Calculated properties

| formula | space group | functional | spin splitting of the valence band [meV] | coefficient α of the SOC-induced valence-band spin splitting [eV Å] | magnitude of the conduction-band spin splitting [meV] | CB spin-splitting coefficient α [eV Å] |
|---|---|---|---|---|---|---|
| orthorhombic Th$_2$O(PO$_4$)$_2$ | Cmce, no. 64 | r2SCAN + spin-orbit coupling | 0.00 | 0.00 | 0.00 | 0.00 |